compound & system & method & remark & initial-state O 1s core-level binding energy shift relative to the O average in the defect-free film [eV] & ΔEB(O 1s, initial state) with respect to the same site in the defect-free cell [eV] \\
\hline
low-density amorphous structure of InGaZnO4 at 5.53 grams per cubic centimetre & O atom (bonded to 1 In, 1 Ga and 2 Zn; to 1 In, 1 Ga and 1 Zn without the defect; 3.94 Å from the defect) at interstitial H (charge +1; as a hydroxyl; nearest metals Zn at 2.5 Å, In at 2.6 Å, Zn at 2.6 Å, Ga at 2.7 Å and Zn at 2.9 Å) & DFT-r2SCAN & not checked against measurements; a learned potential made the glass; the structure isn't a minimum in HSE06; includes a lasting rearrangement of the glass; without the cell's charged background, about 0.2 eV higher per unit of positive charge; with the core hole its sign may differ & -0.05 & 0.25 \\